DFT results

[MACE-MPA-0+D3(BJ) (machine-learned potential)] In₂Sb₂Se₃Te₃ (R3m, #160) (remark: without LO-TO splitting): ω_max(Γ) = 188 1/cm
[PET-OMat-S (machine-learned potential)] WTl2OF5 (I4mm) (remark: without LO-TO splitting): ω_max(Γ) = 855 1/cm
[PET-MAD-S 1.6 (machine-learned potential)] AuCu₄ (I4/mmm, #139) (remark: without LO-TO splitting): ω_max(Γ) = 234 1/cm
[DFT-PBEsol] Ag₂Co (I4/mmm, #139) (remark: without LO-TO splitting): ω_max(Γ) = 212 1/cm
[PET-OMAD-S (machine-learned potential)] Ca₂Ir₄Pb₃Zn (P-4m2, #115) (remark: without LO-TO splitting): ω_max(Γ) = 193 1/cm
[EAM (force field)] Ag₄Au₃ (Immm, #71) (remark: without LO-TO splitting): ω_max(Γ) = 163 1/cm
[MACE-MPA-0 (machine-learned potential)] TiTaFeIr (F-43m) (remark: without LO-TO splitting): ω_max(Γ) = 221 1/cm
[DFT (LDA)] Ba₂OSc₂Sn₂ (I4/mmm, #139) (remark: without LO-TO splitting): ω_max(Γ) = 320 1/cm
[DFT (r2SCAN)] CdRb₂SnTe₄ (I-42m, #121) (remark: without LO-TO splitting): ω_max(Γ) = 191 1/cm
[PET-OMat-S (machine-learned potential)] AlHgZr₂ (I4/mmm, #139) (remark: without LO-TO splitting): ω_max(Γ) = 257 1/cm
[DFT-PBEsol] AgBa₂O₄Y (P4/mmm, #123) (remark: without LO-TO splitting): ω_max(Γ) = 642 1/cm
[SevenNet-0 (machine-learned potential)] U2Fe3Al (P63/mmc) (remark: doubtful: it relaxed to a cell whose proportions differ from the given one's by over 8%; without LO-TO splitting): ω_max(Γ) = 338 1/cm
[DFT-PBEsol] Al₅As₄Ga₃Sb₄ (Cm, #8) (remark: without LO-TO splitting): ω_max(Γ) = 375 1/cm
[r²SCAN+D3(BJ)] C4H12Br4FeP (F-43m), +1% biaxial strain in the (001) plane (remark: without LO-TO splitting): ω_max(Γ) = 3135 1/cm
[MACE-MPA-0 (machine-learned potential)] O₉PbSr₃Ti₂ (P-3m1, #164) (remark: without LO-TO splitting): ω_max(Γ) = 762 1/cm
[MACE-MPA-0 (machine-learned potential)] CrN₄NbTi₂ (R3m, #160) (remark: without LO-TO splitting): ω_max(Γ) = 546 1/cm
[PET-OMat-S (machine-learned potential)] Hf₂N₂Se (P6₃/mmc, #194) (remark: without LO-TO splitting): ω_max(Γ) = 641 1/cm
[DFT (r2SCAN)] fluorite AmO₂, under biaxial strain of +1.5% in the (001) plane (remark: without LO-TO splitting): ω_max(Γ) = 452 1/cm
[SevenNet-l3i5 (machine-learned potential)] CMn₂Si₂Zr₂ (I4/mmm, #139) (remark: without LO-TO splitting): ω_max(Γ) = 620 1/cm
[DFT-PBEsol] FNSi₂Zn₆ (Fm-3m, #225) (remark: without LO-TO splitting): ω_max(Γ) = 427 1/cm
[PET-OMAD-S (machine-learned potential)] Pd5SnGe (P4/mmm) (remark: without LO-TO splitting): ω_max(Γ) = 247 1/cm
[rVV10] C₇H₁₀O₅ (P2₁, #4), at 3 gigapascals (remark: without LO-TO splitting): ω_max(Γ) = 3132 1/cm
[DFT-PBEsol] Ni6Ga2In (C2/m) (remark: without LO-TO splitting): ω_max(Γ) = 261 1/cm
[rVV10] C₄₈H₂₀Cl₄ (P-1, #2), at 4 gigapascals (remark: doubtful: the cell isn't fully relaxed; without LO-TO splitting): ω_max(Γ) = 3248 1/cm